compound  symmetry  system  method  remark  result
monoclinic yttrium titanium gallium boride Y₂Ti₂Ga₂B  C2/m  -  DFT-PBEsol  -  B0 86 GPa
Zr4TeS7  Cm  -  r2SCAN+D3(BJ)  -  E_mix (ref. ZrTe₂ and ZrS₂, both P63mc) 7.988 meV/atom
orthorhombic intermetallic Co₆Ga₅Al  Cmmm  -  PET-OMat-S (machine-learned potential)  -  B0 172 GPa
Tl2InBiBr6  R3  neutral H interstitial, 30-atom cell, from the pure elements  MACE-MPA-0 (machine-learned potential)  -  formation energy 1.0 eV
trigonal ZrPt₂S₂Se₄  P3m1  -  r2SCAN+D3(BJ)  -  heat of formation -0.9 eV/atom
FePt2Ni8  C2/m  (100) surface, 6.2 Å film  DFT-PBEsol  -  work function Φ 5.0 eV
intermetallic TiCo₃  -  (0001)-oriented slab, ~8 Å thick, outermost Ti replaced by Ta  DFT-PBEsol  -  theoretical bandgap energy 0.0 eV
tetragonal intermetallic Ta₂Rh  I4/mcm  -  optB88-vdW  -  density of electronic states g(E) within roughly 0.2 eV on either side of the Fermi level 0.746 states/eV per atom
orthorhombic tantalum titanium carbide TaTi₃C₄  Cmmm  neutral vacant titanium site (Va_Ti) (site 1 of 2), 32-atom supercell, elemental reference states  DFT-HSE06  doubtful: it includes the strain energy of another functional's geometry  formation energy 8.8 eV
Fr2TaOCl5  I4mm  (100) surface, 10.6 Å film  r2SCAN+D3(BJ)-ATM  -  conduction band minimum below the vacuum level 3.9 eV
tetragonal intermetallic Nb₂VW  P4/mmm  zirconium atom occupying a vanadium lattice site (Zr_V), on 1 of 8 sublattice sites  vdW-DF3-opt2  not the ground state; doubtful: it includes the strain energy of another functional's geometry  energy of substitution 0.4 eV
cubic intermetallic CaMgScIn  F4̄3m  zirconium atom occupying a scandium lattice site (Zr_Sc), on 1 of 8 sublattice sites  r2SCAN+rVV10  -  energy of substitution 0.8 eV